Simulation summary

## AgCuMgSiTe4 [I-4]
derived from AMSET without the carriers' screening of phonons (r2SCAN's bands fitted to HSE06's, with spin-orbit coupling), and from the phonons' Boltzmann equation (r2SCAN+rVV10) results
dimensionless figure of merit at 600 K, optimized over hole concentration, with the phonon thermal conductivity scaled from 300 K: 0.78

## CaRhSn2 [Cmcm]
the bands' velocities (r2SCAN, with PBEsol's spin-orbit correction) results
intraband plasma energy at the r2SCAN level: 4.10 eV